Q: What does DFT-LDA give for trigonal Ge2SbScTe5 [P3m1]?
A: The E_f is -0.41 eV atom⁻¹.